Compound; Symmetry; Method; Result
GaSiO3; P-31m; DFT (PBEsol); formation enthalpy -2.35 eV/atom
Cu2 Mg1 S2 Se2 Si1; C2, no. 5; DFT (r2SCAN); formation enthalpy -0.74 eV/atom
Al1 Ir2 Nb1; P4/mmm, no. 123; DFT (r2SCAN); cell volume per atom 14.6 Å³ per atom
Sc3Ni4Ge4; Immm; r2SCAN, from the optical spectrum; Drude plasma energy ħω_p 2.69 eV